First-principles data

At the DFT (PBE) level, Mo2S2SeTe [Pm] (remark: doubtful) shows a m_e* of 0.85 m_e.

According to HSE06@PBE, a (11-20) slab of BaSrF4 [#166] (4.3 Å thick layer) has a CBM depth below vacuum of 0.96 eV.